Crystal, Space group, System, Functional, Remark, Result
Si5C4Ge, "Imm2, #44", "-3% uniaxial deformation along [010], cell otherwise fixed", r2SCAN, doubtful, energy relative to the unstrained cell 13.88 meV/atom
MgZnSn2O6, R3, -1% biaxial strain in the (0001) plane, PBEsol, -, lattice constant a 5.239 Å; lattice constant c 14.21 Å; density 6.239 g/cm³; mean distance to the nearest neighbour 2.027 Å; shortest distance from Zn to its first shell of neighbours 2.022 Å; longest distance from Zn to its first shell of neighbours 2.022 Å